Computed values

- a-SiOC (9 at.% C, H-free, Si<sub>42</sub>C<sub>10</sub>O<sub>64</sub> supercell), reaction Si-O + CH3OH → Si-OCH3 + H-O of one molecule with one Si-O bond, product state for one representative 1.66 Å bond, attacked Si coordinated to 3 O and 1 C, leaving O coordinated to 2 Si at 129° to that bond: r²SCAN+rVV10 (remark: the glass is a bond-switching model) Bader charge on the attacked Si atom 3.16 e, Bader charge on the leaving O atom -1.48 e, q<sub>Bader</sub>(O of the molecule) -1.43 e, Bader charge on the transferred H atom 0.66 e
- organosilicate glass (SiCOH) with CH3/Si = 1/3 (Si<sub>30</sub>C<sub>10</sub>O<sub>55</sub>H<sub>30</sub> model), reaction Si-O + CH3OH → Si-OCH3 + H-O of one molecule with one Si-O bond, before the reactant molecule is introduced, at a 1.62 Å bond chosen as representative, target Si bound to 4 O, leaving-group O shared by 2 Si with a bridging angle of 136°: r²SCAN+rVV10 (remark: the glass is a bond-switching model) Bader charge on the attacked Si atom 3.27 e, Bader charge on the leaving O atom -1.63 e
- non-crystalline Si<sub>4</sub>O<sub>5</sub>N<sub>2</sub>, reaction Si-O + HBr → Si-Br + H-O of one molecule with one Si-O bond, one representative Si–O–Si bridge (angle 117°, bond to be broken 1.64 Å), attacked Si linked to 3 O and 1 N, leaving O to 2 Si, molecule alongside but not yet reacted: r²SCAN+rVV10 (remark: a learned potential made the glass) Bader charge on the attacked Si atom 3.23 e, Bader charge on the leaving O atom -1.64 e, q<sub>Bader</sub>(Br of the molecule) -0.13 e, Bader charge on the transferred H atom 0.16 e
- amorphous SiO2 with one OH group to six Si (modelled as Si36O75H6), reaction Si-O + H2S → Si-SH + H-O of one molecule with one Si-O bond, at one 1.61 Å bond picked as typical, with the attacked Si bonded to 4 O, and the leaving O to 2 Si at an angle of 150° to the bond, in the product: r²SCAN+rVV10 (remark: the glass is a bond-switching model) Bader charge on the attacked Si atom 3.12 e, Bader charge on the leaving O atom -1.47 e, q<sub>Bader</sub>(S of the molecule) -0.68 e, Bader charge on the transferred H atom 0.66 e
- borophosphosilicate glass with three B and two P to 14 Si (modelled as Si28B6P4O75), reaction Si-O + H2S → Si-SH + H-O of one molecule with one Si-O bond, at one 1.62 Å bond picked as typical, with the attacked Si bonded to 4 O, and the leaving O to 2 Si at an angle of 136° to the bond, before the molecule comes: r²SCAN+rVV10 (remark: the glass is a bond-switching model) Bader charge on the attacked Si atom 3.26 e, Bader charge on the leaving O atom -1.63 e
- SiO<sub>2</sub> in a low-density amorphous state, reaction Si-O + HCl → Si-Cl + H-O of one molecule with one Si-O bond, before the reactant molecule is introduced, at a 1.62 Å bond chosen as representative, target Si bound to 4 O, leaving-group O shared by 2 Si with a bridging angle of 129°: r²SCAN+rVV10 (remark: the glass is a bond-switching model) Bader charge on the attacked Si atom 3.26 e, Bader charge on the leaving O atom -1.62 e
- non-crystalline Si<sub>2</sub>N<sub>2</sub>O, reaction Si-O + H2S → Si-SH + H-O of one molecule with one Si-O bond, in the TS for cleavage of one 1.63 Å bond selected for a low saddle-point energy, between the attacked Si (bonded to 3 O, 1 N) and the leaving O (bonded to 2 Si, bond angle 122°): r²SCAN+rVV10 (remark: a learned potential made the glass; the attacked bond doesn't fully break) Bader charge on the attacked Si atom 3.11 e, Bader charge on the leaving O atom -1.54 e, q<sub>Bader</sub>(S of the molecule) -0.46 e, Bader charge on the transferred H atom 0.46 e
- amorphous SiOₓ with x = 1.75 (modelled as Si40O70), reaction Si-O + H2 → Si-H + H-O of one molecule with one Si-O bond, at one 1.63 Å bond picked as typical, with the attacked Si bonded to 3 O and 1 Si, and the leaving O to 2 Si at an angle of 144° to the bond, at the transition state: r²SCAN+rVV10 (remark: the glass is a bond-switching model) Bader charge on the attacked Si atom 2.59 e, Bader charge on the leaving O atom -1.50 e, Bader charge of the molecule's attacking hydrogen -0.62 e, Bader charge on the transferred H atom 0.56 e